Simulation summary

antiperovskite Co3CuN | HSE12 | lowest Γ-point phonon frequency excluding acoustic modes (imaginary reported as negative) 164.5 cm^-1
NbNi4Ga in #12, -1% biaxial strain parallel to (010) | DFT (r2SCAN) | lowest Γ-point phonon frequency excluding acoustic modes (imaginary reported as negative) 122.2 cm^-1
Ga2AlPTe3 in #8 | DFT (r2SCAN) | lowest Γ-point phonon frequency excluding acoustic modes (imaginary reported as negative) 37.78 cm^-1
SrLu2S2H4 in I4/mmm, -0.5% uniaxial strain along [100] | DFT (r2SCAN) | lowest Γ-point phonon frequency excluding acoustic modes (imaginary reported as negative) 71.38 cm^-1